The neutral Mg vacancy (V_Mg) (site 1 of 2) in MgSnSb (P1, triclinic) (24-atom cell, from the pure elements) was studied in LDA (remark: doubtful: it includes the strain energy of another functional's geometry), where its defect formation energy equals 1.93 eV.
The (010) surface of HfTa5Mn6 (Cmmm) (6.5 Å film) was studied in PBEsol, where its γ_surf equals 3.23 J m-2.
Within LDA, Bi at the S position (Bi_S) (next to 4 Cd) in ordered Cd₀.₅Hg₀.₅S (P3m1, trigonal) (1 in 16) (remark: doubtful: the moment doesn't fit the electron count, so bands are partly filled on this k-mesh) is found to have a computed occupied-unoccupied gap of 0.000 eV.
The neutral Ti vacancy (V_Ti) in Li₂TiN₂ (P3̄m1, trigonal) (45-atom cell, from the pure elements) was studied in PBEsol (remark: doubtful), where its defect formation energy equals 10.83 eV.
A (010) film of SrWO4 (about 12 Å thick (on the ordered crystal's own axes), with S for the outermost O) was studied in HSE06, where its computed energy band gap equals 2.90 eV.
Within r²SCAN+SOC, MgLa3Pt2AuIn2 (Amm2) is found to have a computed energy band gap of 0.00 eV.
Ga₄AlBN₄Sb₂ (Cm, monoclinic) was studied in r²SCAN+SOC, where its E_form equals -0.11 eV/atom.
The (110) surface of Cu2SnS3 (Cmc21) (11.4 Å film) was studied in r²SCAN+D3(BJ), where its computed direct gap E_g,dir equals 0.494 eV.
The (101̄0) surface plane of TaCrN (P31m, trigonal) (8.7 Å film) was studied in r²SCAN+rVV10, where its max. atomic spin moment m_s equals 2.419 Bohr magnetons.
Within EAM (force field), Zr₂Co₃Al (P6₃/mmc, hexagonal) is found to have a stiffness matrix element C44 of 35.35 GPa, a Poisson's ratio from the Hill-averaged bulk and shear moduli of 0.353, a speed of sound (longitudinal, polycrystalline) of 5.263 km/s, a transverse wave speed c_T in a polycrystalline solid of 2.511 km/s and a Debye temperature derived from elastic moduli of 340.4 K.
Within r2SCAN, MgLu3Rh3Zn2 (Amm2) is found to have an E_form of -0.73 eV/atom.
Within PBEsol, Au at the Be position (Au_Be) in beta-BeH₂O₂ (1 in 8) is found to have a substitution energy of 8.26 eV.
Within SevenNet-0 (machine-learned potential), Ba2CaLa3Ge3Sn3 (C2) is found to have an E_form of -0.71 eV/atom.
Within HSE12s, the (110) surface plane of KNa₂P (Fm3̄m, cubic) (12.7 Å film) is found to have a computed direct gap E_g,dir of 0.861 eV.
Within HSEsol, the (110) surface of Zr3Au2In (P4/mmm) (8.7 Å film) is found to have a near-Fermi-level density of states (DOS, window half-width ≈ 0.2 eV) of 0.799 states/eV per atom.
Within PET-OMat-S (machine-learned potential), Sc₃MnC₃ (Cmcm, orthorhombic) is found to have a volume of 13.1 Å³ per atom.